With HSE, we obtain for BaFePdP2 in F222 (at the lattice parameters of BaFeNiP2) a computed Eg of 0.00 eV.
With rVV10, we obtain for Hf5SSe9 in P3m1 a computed Eg of 0.46 eV.
Calculations on BaCrF6 in Fm-3m (parallel spins) with HSE (remark: doubtful: the run may have ended in a false, metastable or unconverged electronic or spin state) yield a computed Eg of 0.00 eV.
With HSE, we obtain for PuOs2Ge2 in I4/mmm a computed Eg of 0.00 eV.
Calculations on Cr3Pt4Cu in P4/mmm with PBEsol+SOC (remark: not the ground state) yield a computed Eg of 0.00 eV.
With DD-PBE0, we obtain for SiO2 in P21/c a computed Eg of 9.98 eV. In the lab, SiO2 (amorphous) shows a band gap of 8.9 eV (approximate).
Calculations on GeSnSeTe in P63mc with LC-ωPBE yield a computed Eg of 4.86 eV.
With mBEEF, we obtain for famatinite Cu3SbS4 in I-42m a computed Eg of 0.00 eV. In experiments on it, the band gap is 0.74 eV (famatinite, 298 K).